DFT results

Compound & Space group & System & Functional & Remark & Result & measured \\
\hline
B2 PdBe & - & - & RPA on RPBE's orbitals, for r²SCAN's lowest face & - & surface energy by the RPA 2.08 J/m² & - \\
RuMo$_{7}$Se$_{16}$ & P1 & - & r²SCAN+rVV10 & - & shear modulus 29 GPa; Young's modulus 73 GPa & - \\
La$_{8}$Hf$_{15}$MoIr$_{16}$ & P-4m2 & NSP calculation & DFT (r2SCAN) & - & density 12.98 g/cm³; cohesive energy 7.03 eV/atom; states at Fermi level 0.738 per eV per atom & - \\
SrLa$_{31}$ & Pm-3m & - & DFT (r2SCAN) & - & net moment 0.0 μB/atom & - \\
Sb$_{2}$TeO$_{6}$ & C2/c & - & r²SCAN+rVV10 & - & depth of the self-trapped hole's level 0.87 eV; hole self-trapping energy 0.33 eV & - \\
Zr$_{15}$ReO$_{32}$ & P1 & - & DFT (r2SCAN) & - & volume 12 Å³/atom & - \\
InSiS$_{3}$ & P1 & - & DFT (r2SCAN) & - & shear modulus 14 GPa; Young's modulus 35 GPa & - \\
BiMg$_{2}$VO$_{6}$ & Pnma & - & hybrid DFT (HSE06) & - & calculated least direct gap 4.61 eV & - \\
Sc3TiN4 & Cmmm & interstitial F & DFT (r2SCAN) & - & binding energy of one added F atom 0.43 eV; volume that one added F atom takes up 12.6 Å³; change of the cell's net moment with one F atom added 0.00 μB & - \\
CrNiRh2 & P4/mmm & (100) surface & DFT (r2SCAN) & - & surface energy 2.4 J/m2 & - \\
AgCrP$_{2}$Se$_{6}$ & C2 & - & r²SCAN+rVV10 & - & shear modulus 17 GPa; Young's modulus 42 GPa & - \\
NiIrGe2 & Pmn21 & - & DFT (r2SCAN) & - & volume 15 Å³/atom & - \\
Ba$_{3}$CdGa & Cmcm & - & r²SCAN+rVV10 & the magnetic order is undecided & largest atomic moment 0.07 μB; magnetisation 0.01 T; size of the spin polarisation at Fermi level 9 % & - \\
Ti2VMo2 & I4/mmm & (001) surface, slab: large & BEEF-vdW, on RPBE's structures & - & adsorption energy of H by BEEF-vdW -0.63 eV & - \\
SrMg$_{3}$SiN$_{4}$ & I4$_{1}$/a & - & DFT (r2SCAN) & - & shear modulus 81 GPa; Young's modulus 201 GPa & - \\
CaMgPb & Pnma & - & r²SCAN+rVV10 & - & calculated band gap 0.0 eV & - \\
CoAl$_{6}$Sn$_{2}$ & P-62m & - & DFT (PBEsol) & - & volume 18 Å³/atom & - \\
Ag$_{2}$In$_{2}$GeSe$_{6}$ & Cc & - & DFT (r2SCAN) & - & energy of formation -0.5 eV/atom & - \\
IrAsSe & P2$_{1}$3 & - & r²SCANh & - & volume 18 Å³/atom & - \\
Ba3CuGa2 & C2/c & (010) surface & DFT (r2SCAN) & - & work function 1.9 eV & - \\
magnesium metasilicate (MgSiO$_{3}$) & C2/c & - & DFT (r2SCAN) & - & energy of formation -2.9 eV/atom & MgSiO3 (enstatite, Pbca): formation enthalpy -1545.6 kJ/mol (298.15 K) \\
Ta$_{16}$C$_{8}$SbAs$_{7}$ & P-6m2 & - & DFT (PBEsol) & - & shear modulus 131 GPa; Young's modulus 330 GPa & - \\
CoRu$_{7}$(0001) surface & P-6m2 & - & DFT (r2SCAN) & - & adsorption energy of whole N2 in r2SCAN -0.72 eV & - \\
Al1 Fe2 Tm1(001) & Pmma & - & RPBE & - & adsorption energy of H by RPBE -0.53 eV; adsorption energy of OH by RPBE -1.73 eV; adsorption energy of H less that of OH by RPBE 1.20 eV & - \\
Zr5Al4 & P63/mcm & (10-10) surface & DFT (r2SCAN) & - & adsorption energy of H by r2SCAN -1.32 eV & - \\
ordered Ca$_{2}$Sn$_{0.125}$Si$_{0.875}$O$_{4}$ & P1 & NSP calculation & DFT (r2SCAN) & - & volume 13 Å³/atom & - \\
Mg$_{4}$Mn$_{5}$Te$_{3}$O$_{18}$(1-12) surface & P-1 & - & r²SCAN+U & - & surface energy 1.2 J/m2 & - \\
BaPdIn$_{2}$Ge(112) surface & I4mm & - & DFT (r2SCAN) & - & adsorption energy of whole H2O in r2SCAN -0.65 eV & - \\
KLi$_{16}$Tl$_{15}$Zn$_{16}$S$_{32}$ & P1 & - & DFT (r2SCAN) & - & energy of formation -1.0 eV/atom & - \\
Tl$_{2}$(SeO$_{3}$)$_{3}$ & P2$_{1}$/c & - & DD-r²SCANH with spin-orbit coupling & - & calculated band gap 4.7 eV & - \\
V$_{12}$O$_{29}$ & C2/m & - & r²SCAN+U & the magnetic order is undecided & net moment 0.0 μB/atom & - \\
ZnBeTe$_{2}$ & I-42d & - & r²SCAN+rVV10 & - & binding energy of a hydrogen-like donor 66.8 meV; orbital radius of a hydrogen-like donor 11.2 Å; static permittivity that screens a point charge 9.4 & - \\